DFT results

Crystal & Symmetry & Method & Average nearest-neighbor distance around Li (CN = 8) [Å] \\
\hline
Li$_{4}$CaSc$_{3}$ & Cmmm & GGA-PBEsol & 3.085 \\